Computed values

crystal	space group	system	functional	remark	result	measured
LaPdSn2	Cmcm	(100) surface, 11.2 Å film	HSE	-	calculated bandgap energy 0.00 eV	-
tetragonal HfTa₃	P4/mmm, no. 123	-	GGA-PBEsol	-	bulk modulus B 176 GPa	-
rhombohedral ZnSnSbBi	R3m, no. 160	-	GGA-PBEsol	without LO-TO splitting	highest-frequency Γ mode without LO–TO splitting 183 cm^-1	-
SnGeS2Se2	P1	-	BEEF-vdW	-	calculated bandgap energy 0.52 eV	-
tetragonal AgCuSb(001)	I4/mmm, no. 139	12.6 Å film	r²SCAN	-	vacuum work function 4.32 eV	-
orthorhombic WGeSi	Fmm2, no. 42	-	MGGAC	-	mean density of states in a window of roughly ±0.4 eV centred on E_F 0.149 states/eV per atom	-
tetragonal Mg₂Hf₂Zr	I4/mmm, no. 139	neutral Zr-site vacancy, 25-atom cell, from the pure elements	PET-MAD-S 1.6 (machine-learned potential)	-	formation energy 2.42 eV	-
Mn3Ge	P63/mmc	-	GGA-PBEsol	-	mean density of states in a window of roughly ±0.4 eV centred on E_F 1.227 states/eV per atom; electron spin polarization in an energy window around E_F 40.04 %; maximum spin magnetic moment on a single atom 1.460 μ_B	ordered moment = 2 μB (hexagonal, for Mn, neutron diffraction)
O3-lithium titanium disulfide	-	neutral Li antisite on the Ti site, 52-atom cell, from the pure elements	HSE	doubtful: it includes the strain energy of another functional's geometry	formation energy 0.21 eV	-
orthorhombic SrO₂ (strontium peroxide)	Cmcm, no. 63	In-for-Sr substitution, 1 in 12	r2SCAN-L	-	M_tot per cell 1 μ_B; maximum spin magnetic moment on a single atom 0.250 μ_B	-
monoclinic HfTi₄MoN₆	C2/m, no. 12	neutral Hf antisite on the Ti site (site 2 of 2), 36-atom cell, from the pure elements	HSE	doubtful: it includes the strain energy of another functional's geometry	formation energy 0.06 eV	-
WPO4F	C2/c	-	GGA-PBEsol	-	formation enthalpy -2.03 eV atom⁻¹	-
orthorhombic Pd₃Ag	Cmmm, no. 65	neutral Ag antisite on the Pd site (next to 2 Ag and 10 Pd), 32-atom cell	r²SCAN	-	mean outward relaxation of the nearest neighbours around the defect 0.014 Å; max. displacement of host atoms 0.020 Å	-
stannite CuZn₂InS₄	-	Cd-for-Zn substitution, 10% Cd	DFT-LDA	-	calculated maximum gap around the Fermi energy 0.543 eV; calculated electronic gap between occupied and empty levels 0.543 eV	-
Rh3InGaS2	R-3m	-	rev-vdW-DF2	-	formation enthalpy -0.55 eV atom⁻¹	-
HfPt2S3Se3	-	Te substituting for S (site 2 of 3) in a sheet, 1 in 9	DFT-LDA	-	E_vac − E_CBM 4.83 eV	-